compound	case	functional	remark	result
zircon-type HfSiO4	substitutional boron impurity at the silicon site next to a substitutional boron impurity at the silicon site, charge -1, spin 1/2, about C1 symmetry	HSE06	this charge is never the stable one	total spin population on the B atoms -0.01 electrons; total spin population on the Hf atoms -0.02 electrons; total spin population on the O atoms 1.03 electrons; total spin population on the Si atoms 0.00 electrons
hexagonal GaN	substitutional boron impurity at the gallium site next to the beryllium interstitial, charge +1, spin 1/2, about Cs symmetry	HSE06	this charge is never the stable one	total spin population on the B atoms 0.50 electrons; total spin population on the Be atoms 0.02 electrons; total spin population on the Ga atoms 0.18 electrons; total spin population on the N atoms 0.30 electrons
4H-SiC	substitutional boron impurity at the silicon site next to a substitutional chlorine impurity at the carbon site, 4H polytype, charge -1, spin 1/2, on the hexagonal site of C and the quasi-cubic site of Si, about C1 symmetry	DD-PBE0 on HSE06 geometries	-	total spin population on the B atoms 0.00 electrons; total spin population on the C atoms 0.30 electrons; total spin population on the Cl atoms 0.02 electrons; total spin population on the Si atoms 0.68 electrons
hexagonal BN	boron-on-nitrogen antisite defect next to a substitutional silicon impurity at the boron site, at the measured lattice, charge 0, spin 1/2, about Cs symmetry	r²SCAN on HSE06 geometries	-	total spin population on the B atoms 0.65 electrons; total spin population on the N atoms 0.24 electrons; total spin population on the Si atoms 0.11 electrons